An O atom (bonded to 1 Ga at 1.90 Å, 1 Zn at 1.97 Å and 2 In at 2.15 to 2.25 Å; 3.2 Å from the defect's centre; 7.0 Å into the amorphous InGaZnO4 from the other interface) at an O vacancy with added 2 H (charge +2; 6.8 Å into the amorphous InGaZnO4 from the interface) in a stack of amorphous Al2O3 on amorphous InGaZnO4 was studied in r2SCAN ΔSCF on HSE06 geometries (remark: atoms' shifts narrowly missed their lab check; one small model of the interface; includes a wider rearrangement of the stack; atoms move off their sites), where its O 1s core-electron binding energy shift (ΔCEBE), zeroed at the interior average of the amorphous InGaZnO$_{4}$ film without the defect equals 0.55 eV. Within PBEsol ΔSCF on HSE06 geometries, an O atom (bonded to 2 Hf at 1.97 to 2.31 Å and 1 Zr at 2.16 Å; 3.5 Å from the defect's centre; 2.3 Å into the amorphous Hf0.5Zr0.5O2 from the SiO2/Hf0.5Zr0.5O2 interface nearest the channel's lower face) at interstitial H (charge -1; 4.4 Å into the amorphous Hf0.5Zr0.5O2 from the SiO2/Hf0.5Zr0.5O2 interface nearest the channel's lower face) in a stack of Hf$_{0.5}$Zr$_{0.5}$O$_{2}$-on-SiO$_{2}$ dielectric stack on the (001) surface of silicon (remark: atoms' shifts narrowly missed their lab check; one small model of the interface; includes a wider rearrangement of the stack; includes this model's interface dipole; not converged with the cell's size) is found to have a shift in the oxygen 1s binding energy from its average in the interior of the amorphous SiO$_{2}$ on the channel's upper face in the structure without the defect of -1.91 eV and an initial-state contribution to the O 1s core-level shift, referenced to the mean line in the defect-free amorphous SiO$_{2}$ on the channel's upper face of -0.48 eV. Within HSE06 ΔSCF on r2SCAN+rVV10 geometries, an O atom (bonded to H and C, and to Ta of the surface) of intact adsorbed EtOH on amorphous Ta2O5 with 4.7 OH per nm² (coverage 0.79 per nm²) (remark: not checked against measurements; one small patch, and a learned potential made the glass; the surface is metastable, as it has a lower form) is found to have an O 1s core-electron binding-energy shift with respect to O bonded to H and C in gaseous C2H5OH of -0.29 eV. An O atom (neighbours Ga at 1.93 Å (which has 4 O), In at 2.08 Å (5 O), In at 2.23 Å (6 O); 1.95 Å from the defect) at an O vacancy (charge +2; the missing O was bonded to 3 In and 1 Zn; nearest metals In at 2.1 Å, In at 2.4 Å, In at 2.7 Å, Zn at 2.8 Å and Zn at 3.4 Å) in amorphous In-Ga-Zn oxide (In:Ga:Zn = 2:1:3) was studied in r2SCAN ΔSCF (remark: not checked against measurements; a learned potential made the glass; includes a lasting rearrangement of the glass; without the cell's charged background, about 0.2 eV higher per unit of positive charge), where its O 1s chemical shift in binding energy, referenced to the average of all O sites in the defect-free film equals 0.28 eV. An O atom (of a hydroxyl; neighbours In at 2.19 Å (which has 6 O), In at 2.23 Å (6 O), Ga at 2.24 Å (6 O); H at 0.981 Å; 0.98 Å from the defect) at interstitial H (charge -1; as a hydroxyl; nearest metals Ga at 2.6 Å, In at 2.7 Å, In at 2.7 Å, In at 2.8 Å and Ga at 3.0 Å) in a-InGaO (In:Ga = 2:1) was studied in r2SCAN ΔSCF (remark: a learned potential made the glass; it may ionize in a larger cell; metals trap two of the electrons, and in HSE06 such forms are almost never as stable as charge +1; without the cell's charged background, about 0.2 eV higher per unit of positive charge), where its O 1s chemical shift in binding energy, referenced to the average of all O sites in the defect-free film equals 1.62 eV. Within PBEsol ΔSCF on HSE06 geometries, an O atom (bonded to 3 Al at 1.78 to 1.84 Å; 2.5 Å from the defect's centre; 5.3 Å into the amorphous Al2O3 from the interface) at an O vacancy (charge 0; 5.2 Å into the amorphous Al2O3 from the interface) in a stack of amorphous Al$_{2}$O$_{3}$/amorphous SiO$_{2}$ heterostructure (remark: atoms' shifts narrowly missed their lab check; one small model of the interface) is found to have an O 1s core-electron binding energy shift (ΔCEBE), zeroed at the interior average of the amorphous Al$_{2}$O$_{3}$ film without the defect of -0.14 eV, an initial-state contribution to the O 1s core-level shift relative to the mean line position inside defect-free amorphous Al$_{2}$O$_{3}$ of 0.16 eV and a total minus initial-state O 1s BE shift, both measured from the mean line inside the amorphous Al$_{2}$O$_{3}$ with the defect absent of -0.30 eV. Within HSE06 ΔSCF on r2SCAN geometries, an O atom (neighbours In at 2.02 Å (which has 4 O), In at 2.07 Å (5 O), In at 2.19 Å (5 O); 2.58 Å from the defect) at an O vacancy (charge +2; the missing O was bonded to 4 In; nearest metals In at 2.3 Å, In at 2.5 Å, In at 2.6 Å, In at 2.9 Å and In at 3.2 Å) in In-Ga-Zn oxide (amorphous, 3:2:1 metal atomic ratio) (remark: not checked against measurements; a learned potential made the glass; without the cell's charged background, about 0.2 eV higher per unit of positive charge) is found to have an O 1s chemical shift in binding energy, referenced to the average of all O sites in the defect-free film of 0.45 eV. Within r2SCAN ΔSCF on HSE06 geometries, an O atom (bonded to 2 Si at 1.62 to 1.63 Å with an angle of 143°; 4.3 Å from the defect's centre; 0.6 Å into the amorphous SiO2 from the interface) at a Si vacancy with added 2 H (charge 0; 3.4 Å into the Si from the interface) in a stack of SiO$_{2}$ on (001) silicon (model 3) (remark: atoms' shifts narrowly missed their lab check; one small model of the interface) is found to have an O 1s CLS vs. the same atom with the defect absent of -0.03 eV. Within PBEsol ΔSCF on HSE06 geometries, an O atom (bonded to 1 Si at 1.62 Å and 2 Al at 1.81 to 2.09 Å; 3.1 Å from the defect's centre; 3.1 Å into the amorphous Al2SiO5 from the interface at the Ga face (0001) of GaN) at a Ga dangling bond (backed by three N) with added OH (charge 0; 0.2 Å into the amorphous Al2SiO5 from the interface at the Ga face (0001) of GaN) in a stack of GaN(0001)–Al$_{2}$SiO$_{5}$ interface structure (remark: atoms' shifts narrowly missed their lab check; one small model of the interface) is found to have an O 1s CLS vs. the same atom with the defect absent of 0.46 eV, an O 1s chemical shift due to initial-state effects, relative to the same atom in the defect-free system of 0.53 eV and a final-state contribution to the O 1s core-level shift relative to the same atom without the defect of -0.07 eV. The germanium-lithium pair (Ge$_\text{Si}$–Li$_\text{i}$) in α-quartz O$_{2}$Si (P3$_{2}$21) (charge -1, atom: O with 1 Si at 1.59 Å, 1 Li at 1.92 Å and 1 Ge at 1.94 Å, 1.7 Å from the defect) was studied in r2SCAN ΔSCF (remark: such values missed their lab check), where its O 1s binding energy shift with respect to the pristine bulk equals -2.43 eV, its initial-state term of ΔE$_{B}$(O 1s) (defective minus perfect crystal) equals -1.80 eV and its final-state relaxation contribution to the O 1s BE shift from the perfect-lattice value equals -0.63 eV. Within HSE06 ΔSCF, an O atom (bonded to 1 Si at 1.60 Å and 1 Hf at 1.93 Å with an angle of 130°; 2.8 Å from the defect's centre; 2.4 Å into the amorphous SiO2 from the SiO2/HfO2 interface nearest the channel's lower face) at interstitial H (charge -1; 2.0 Å into the amorphous SiO2 from the Si0.75Ge0.25/SiO2 interface at the channel's lower face) in a stack of HfO$_{2}$/SiO$_{2}$ gate stack on Si$_{0.75}$Ge$_{0.25}$(001) biaxially strained to Si (remark: atoms' shifts narrowly missed their lab check; one small model of the interface; the alloy is an ordered stand-in; atoms move off their sites) is found to have an O 1s CLS vs. the same atom with the defect absent of -0.40 eV. Within r2SCAN ΔSCF on HSE06 geometries, an O atom (bonded to 1 Si at 1.56 Å and 1 Hf at 2.00 Å with an angle of 126°; 4.0 Å from the defect's centre; 0.1 Å into the amorphous HfO2 from the SiO2/HfO2 interface nearest the channel's upper face) at an O vacancy (charge 0; 3.5 Å into the amorphous HfO2 from the SiO2/HfO2 interface nearest the channel's upper face) in a stack of HfO$_{2}$-on-SiO$_{2}$ dielectric stack on the (001) surface of silicon (remark: atoms' shifts narrowly missed their lab check; one small model of the interface; includes this model's interface dipole) is found to have a shift in the oxygen 1s binding energy from its average in the interior of the amorphous SiO$_{2}$ on the channel's upper face in the structure without the defect of -1.65 eV.